diamond cubic silicon (No. 227), Rh substitutional, charge 0, spin 1/2, about C3v symmetry, nucleus: Si with 4 Si at 2.35 to 2.36 Å, 7.79 Å from the atom with the most spin, mean of 3 alike | DD-PBE0 on HSE06 geometries (remark: sensitive to the k-mesh; the isotropic part lacks core polarization) | isotropic HFCC of ²⁹Si: -12.8 MHz | A_dip(²⁹Si) (A∥ = A_iso + 2A_dip): -1.86 MHz